Calculations on the divacancy (Va_Si–Va_Si) in Si (charge -1, spin 1/2, about Cs symmetry, nucleus: Si with 3 Si at 2.36 to 2.40 Å, 3.58 Å from the atom with the most spin, mean of 2 alike) with DD-PBE0 on HSE06 geometries (remark: the ground state is unsure; may not be the lowest state of this charge; may be spin-contaminated; not the lowest state that a search found; the isotropic part lacks core polarization) yield an isotropic ²⁹Si hyperfine coupling a of -319 MHz and an axial ²⁹Si hyperfine coupling b (A∥ = a + 2b) of -17.0 MHz.